DFT results

| Crystal | Symmetry | System | Method | Result |
|---|---|---|---|---|
| rhombohedral Ti3ScSb4 | R3 | - | r2SCAN+rVV10 | crystallographic density D_x 6.92 g/cm3; formation energy with respect to competing phases 98 meV per atom; E_coh per atom 4.39 eV atom⁻¹; density of states at the Fermi level 0.55 per eV per atom |
| orthorhombic Mn3TiSc2Si3 | Amm2 | - | r²SCAN | bulk modulus B 100 GPa |
| CuZr2MoN4 | P21/m | - | r²SCAN | crystallographic density D_x 6.76 g/cm3; formation energy with respect to competing phases 132 meV per atom; E_coh per atom 6.09 eV atom⁻¹; density of states at the Fermi level 0.16 per eV per atom |
| orthorhombic Co2LaAs3 | Pbcm | - | r2SCAN+rVV10 | crystallographic density D_x 7.79 g/cm3; formation energy with respect to competing phases 109 meV per atom; E_coh per atom 4.55 eV atom⁻¹; density of states at the Fermi level 0.48 per eV per atom |
| tetragonal InHg2AgTe4 | P-42m | (110) face | r2SCAN+rVV10 | surface energy γ 0.33 J/m2 |
| monoclinic Mn3ScSi | P21/m | - | r²SCAN | crystallographic density D_x 4.99 g/cm3; formation energy with respect to competing phases 21 meV per atom; E_coh per atom 4.06 eV atom⁻¹; density of states at the Fermi level 0.72 per eV per atom |
| triclinic BaHg2As2O8 | P-1 | - | HSE06 | computed direct band gap 2.64 eV |
| hexagonal AlFe3Ti2 | P63/mmc | (21-30) face | r²SCAN | surface energy γ 2.54 J/m2 |
| KLaSi | P21/m | - | r²SCAN | formation enthalpy -0.46 eV atom⁻¹ |
| orthorhombic GaCuO3 | Pna21 | - | r²SCAN | volume 10.0 Å³ per atom |
| ZnAl3O5 | P3 | - | r²SCAN | crystallographic density D_x 4.55 g/cm3; formation energy with respect to competing phases 96 meV per atom; E_coh per atom 5.81 eV atom⁻¹; density of states at the Fermi level 0.02 per eV per atom |
| rhombohedral IrBi6O12 | R3 | - | r²SCAN | formation enthalpy -0.92 eV atom⁻¹ |